Calculations on AlInN2 [P3m1] (at 10 GPa) with PBE+D3(BJ) yield a computed direct band gap of 1.090 eV. Experiment gives Al0.5In0.5N (alloy, wurtzite, P63mc) an optical gap of 2.56 eV (film, sputtered on sapphire, degenerate n-type 10^20-10^21 cm-3, Burstein-Moss shifted).